| compound | system | theory | remark | isotropic ⁹¹Zr hyperfine coupling a [MHz] |
|---|---|---|---|---|
| m-zirconia | V_O-La_Zr, charge -2, spin 1/2, on the O site with 3 Zr at a mean 2.09 Å, about C1 symmetry, nucleus: Zr with 7 O at 2.11 to 2.26 Å, 3.27 Å from the atom with the most spin | PBEsol on HSE06 geometries | hardly checked against measurements for such a metal; much of the isotropic part may be the PAW potential's error; the isotropic part is numerically unsure by about 3 MHz; the orbital term is left out, and may be large; the isotropic part lacks core polarization | 18.2 |